First-principles data

At the r2SCAN level, HgCu2SiSeS2Te [Cm, monoclinic] shows a theoretical band gap of 0.50 eV.

According to HSE06, Ni3Sr2O8 [C2/m, monoclinic] has a ΔEf of -1.45 eV/atom.

According to PBEsol, In2YbO4 [C2/m, monoclinic] (+4.5% shear strain between [0001] and [1-100]) has an electron band mass of 0.20 mₑ.

At the N12 level, GaNi9Ge2 [I4/mmm, tetragonal] (I4/mmm order with 67% unlike pairs) (remark: doubtful: it includes the strain energy of another functional's geometry) shows a total-energy difference E − E(ordered P4/mmm) of -0.248 meV atom⁻¹.

According to PBEsol, Pb4SSe2Te [F222, orthorhombic] (remark: doubtful: it relaxed to a cell whose proportions differ from the given one's by over 8%) has a volume per atom of 29.1 Å^3/atom.

At the rev-vdW-DF2 level, PNO2F6 [C2/m] (at 2 GPa) shows a volume per atom of 10.9 Å^3/atom.

According to revTPSS, PtSrH4 [Immm, orthorhombic] (+2.25% shear strain between [001] and [100]) has a harmonic average of the effective mass of holes over crystal directions of 0.477 mₑ, a ΔE vs. the undeformed cell of 0.265 meV atom⁻¹ and a τ_shear of 0.318 GPa.

According to SevenNet-0 (machine-learned potential), Sn2Mo [Fddd, orthorhombic] has a ΔEf of -0.05 eV/atom.